Within a learned potential, amorphous As27Se62Te10.9 is found to have a volumetric mass density of 4.424 g/cm³, an atomic number density ρ_0 of 32.02 atoms/nm³ and an average coordination number of 2.286.

a-Hf₀.₅₈Al₀.₂₄Sr₀.₁₈O₁.₇ was studied in r2SCAN with HSE06's shift (remark: a learned potential made the glass), where its calculated optical gap E_opt from Tauc extrapolation equals 5.60 eV and its refractive index n at λ = 633 nm equals 1.913.

a-Hf₀.₄₂La₀.₃Ti₀.₁₉Y₀.₀₉O₁.₈₀₅ was studied in r2SCAN+rVV10 (remark: a learned potential made the glass), where its volumetric mass density equals 7.016 g/cm³, its modulus of elasticity equals 114 GPa, its ⟨CN_cation⟩ equals 6.42, its avg. bond length equals 2.232 Å and its E_form equals -3.70 eV/atom.

amorphous La53Si30Ta17 oxide was studied in r2SCAN with HSE06's shift (remark: a learned potential made the glass), where its calculated optical gap E_opt from Tauc extrapolation equals 5.43 eV and its refractive index n at λ = 633 nm equals 1.920.

Within r2SCAN with HSE06's shift, a-As₃₉Ge₈Te₅₃ (remark: a learned potential made the glass) is found to have a refractive index n at λ = 1550 nm of 4.031.

a-Al₀.₆Si₀.₄O₁.₇ was studied in DFT-HSE06 (remark: a learned potential made the glass), where its calculated electronic gap counting tail states equals 5.59 eV.

a-Al₀.₅₉Si₀.₁₆Ba₀.₁₄Y₀.₁₁O₁.₅₁ was studied in r2SCAN+rVV10 (remark: a learned potential made the glass), where its volumetric mass density equals 3.611 g/cm³, its modulus of elasticity equals 96.0 GPa, its ⟨CN_cation⟩ equals 5.00, its avg. bond length equals 2.079 Å and its E_form equals -3.29 eV/atom.

Within DFT-r2SCAN, a-Nb₀.₁₇Ti₀.₁₂Te₀.₇₁O₂.₀₈₅ (remark: a learned potential made the glass) is found to have a DC dielectric constant of 23.4.

Within DFT-r2SCAN, a-Ta₀.₅₅Al₀.₄₅O₂.₀₅ (remark: a learned potential made the glass) is found to have a DC dielectric constant of 12.3.

Within DFT-r2SCAN, amorphous La62Hf38 oxynitride with 10% N (remark: a learned potential made the glass) is found to have a DC dielectric constant of 23.8.

Within r2SCAN with HSE06's shift, a-La₀.₆Si₀.₃₃Te₀.₀₇O₁.₇ (remark: a learned potential made the glass) is found to have a calculated optical gap E_opt from Tauc extrapolation of 4.92 eV and a refractive index n at λ = 633 nm of 1.900.

a-Al₀.₆₄Y₀.₃₆O₁.₅ was studied in DFT-r2SCAN (remark: a learned potential made the glass), where its DC dielectric constant equals 12.9.

Within r2SCAN+rVV10, amorphous Ge10Se90 (remark: a learned potential made the glass) is found to have a volumetric mass density of 4.217 g/cm³, a modulus of elasticity of 12.2 GPa, an average coordination number of 2.20, an avg. bond length of 2.368 Å and an E_form of 9.53e-05 eV/atom.

Within r2SCAN with HSE06's shift, amorphous Al88Sr12 oxide (remark: a learned potential made the glass) is found to have a calculated optical gap E_opt from Tauc extrapolation of 5.44 eV and a refractive index n at λ = 633 nm of 1.674.

a-Hf₀.₈₂Al₀.₁Mg₀.₀₈OxNy (N/(N+O) = 0.15) was studied in r2SCAN+rVV10 (remark: a learned potential made the glass), where its volumetric mass density equals 8.901 g/cm³, its modulus of elasticity equals 154 GPa, its ⟨CN_cation⟩ equals 6.04, its avg. bond length equals 2.097 Å and its E_form equals -3.31 eV/atom.

Fe₅₇P₁₅Si₁₀Ta₁₈ metallic glass was studied in DFT-r2SCAN (remark: a learned potential made the glass), where its volumetric mass density equals 9.293 g/cm³, its average coordination number equals 12.0, its avg. bond length equals 2.630 Å and its E_form equals -0.167 eV/atom.

Within r2SCAN with HSE06's shift, amorphous Si69Ca31 oxynitride with 52% N (remark: a learned potential made the glass) is found to have a calculated optical gap E_opt from Tauc extrapolation of 4.84 eV and a refractive index n at λ = 633 nm of 1.822.

a-Zr₀.₆₃Y₀.₃Si₀.₀₇O₁.₈₅ was studied in r2SCAN+rVV10 (remark: a learned potential made the glass), where its volumetric mass density equals 5.249 g/cm³, its modulus of elasticity equals 126 GPa, its ⟨CN_cation⟩ equals 6.33, its avg. bond length equals 2.168 Å and its E_form equals -3.68 eV/atom.

Within r2SCAN+rVV10, amorphous Hf58Ti25Y17 oxide (remark: a learned potential made the glass) is found to have a volumetric mass density of 7.444 g/cm³, a modulus of elasticity of 133 GPa, a ⟨CN_cation⟩ of 6.22, an avg. bond length of 2.107 Å and an E_form of -3.67 eV/atom.

Within DFT-r2SCAN, amorphous Ge45As8Se28Te19 (remark: a learned potential made the glass) is found to have a DC dielectric constant of 21.0.

a-Hf₀.₅₇Ti₀.₄₃O₂ was studied in DFT-r2SCAN (remark: a learned potential made the glass), where its DC dielectric constant equals 24.4.

Within DFT-r2SCAN, B₇Fe₇₇Si₆Ta₁₀ metallic glass (remark: a learned potential made the glass) is found to have a volumetric mass density of 8.732 g/cm³, an average coordination number of 12.4, an avg. bond length of 2.580 Å and an E_form of 0.0528 eV/atom.

Within r2SCAN with HSE06's shift, a-Hf₀.₄Ba₀.₃₆Ti₀.₂₄O₁.₆₄ (remark: a learned potential made the glass) is found to have a calculated optical gap E_opt from Tauc extrapolation of 4.86 eV and a refractive index n at λ = 633 nm of 1.981.

a-Hf₀.₇₇Al₀.₂₃OxNy (N/(N+O) = 0.05) was studied in r2SCAN with HSE06's shift (remark: a learned potential made the glass), where its calculated optical gap E_opt from Tauc extrapolation equals 4.93 eV and its refractive index n at λ = 633 nm equals 2.064.

a-Ge₀.₄Ti₀.₃₇Nb₀.₂₃O₂.₁₁₅ was studied in r2SCAN with HSE06's shift (remark: a learned potential made the glass), where its calculated optical gap E_opt from Tauc extrapolation equals 4.41 eV and its refractive index n at λ = 633 nm equals 2.008.

Within DFT-r2SCAN, a-Hf₀.₅₄Si₀.₄₆O₂ (remark: a learned potential made the glass) is found to have a DC dielectric constant of 9.80.

Within DFT-r2SCAN, a-Ge₂₃S₂₄Sb₁₁Se₄₂ (remark: a learned potential made the glass) is found to have a DC dielectric constant of 9.64.

Within r2SCAN+rVV10, a-Se₅Si₃₈Te₅₇ (remark: a learned potential made the glass) is found to have a volumetric mass density of 4.170 g/cm³, a modulus of elasticity of 18.8 GPa, an average coordination number of 2.77, an avg. bond length of 2.504 Å and an E_form of -0.00367 eV/atom.

a-S₁₅Sb₁₇Te₆₈ was studied in r2SCAN+rVV10 (remark: a learned potential made the glass), where its volumetric mass density equals 5.467 g/cm³, its modulus of elasticity equals 19.8 GPa, its average coordination number equals 2.39, its avg. bond length equals 2.766 Å and its E_form equals 0.0303 eV/atom.

a-Ge₂₁Se₁₇Te₆₂ was studied in r2SCAN with HSE06's shift (remark: a learned potential made the glass; this method failed a lab check: Tauc gap, between like materials), where its calculated optical gap E_opt from Tauc extrapolation equals 0.690 eV.

Within r2SCAN with HSE06's shift, amorphous Sb23Ge16Se61 (remark: a learned potential made the glass) is found to have a refractive index n at λ = 1550 nm of 2.895.

Within DFT-r2SCAN, a-Ga₀.₆Sn₀.₄O₁.₇ (remark: a learned potential made the glass) is found to have a DC dielectric constant of 13.7.